DFT results

* Ba3Ca3Bi2SbH3 (R32, rhombohedral): B1WC alloy formation enthalpy from the P-6m2 parent compounds BaCaBiH and BaCaSbH 0.471 meV atom⁻¹